DFT results

Task: estimate the LDA result for trigonal Cd<sub>3</sub>MgCu<sub>2</sub>O<sub>6</sub> [#157].
Answer: total magnetic moment per atom 0.15 μB/atom

Task: estimate the PBEsol result for Li2TaSbO6 [R3] (+2.4% biaxial strain in the (11-20) plane, other dimensions held) (remark: doubtful).
Answer: hole effective mass (harmonic mean over directions) 2.391 m_e and ΔE vs. the undeformed cell 12.56 meV per atom

Task: estimate the PBE result for baddeleyite-type NbNO.
Answer: shortest Nb–neighbor distance in the first coordination shell 1.989 Å and d<sub>max</sub> from Nb to its first coordination shell 2.209 Å

Task: estimate the PBE result for orthorhombic ZrTaSiGe [#47] (8 GPa).
Answer: cell length a 3.737 Å, cell parameter along the b axis 4.743 Å, c lattice constant 7.516 Å, mass density 9.296 g/cm3, avg. NN distance r<sub>NN</sub> 2.642 Å and shortest Si–neighbor distance in the first coordination shell 2.630 Å

Task: estimate the PBEsol result for GeSb2Te4 [R-3m] (+1% biaxial strain in the (10-10) plane).
Answer: average volume per atom 29.1 Å3/atom

Task: estimate the HSE06@PBE result for Mg3Be3Zn2S8 [C2/m] (at 2 GPa).
Answer: calculated E<sub>g</sub> (direct) 2.744 eV

Q: What does PBEsol give for tetragonal NiCuAl [#107]?
A: The cell length a is 2.909 Å, the c lattice constant is 8.274 Å, the mass density is 7.076 g/cm3, the avg. NN distance r<sub>NN</sub> is 2.452 Å, the shortest Cu–neighbor distance in the first coordination shell is 2.493 Å and the d<sub>max</sub> from Cu to its first coordination shell is 2.909 Å.

Q: What does r2SCAN give for KFe2As2 [I4/mmm] (+1% uniaxial strain along [100])?
A: The total magnetic moment per atom is 0.45 μB/atom.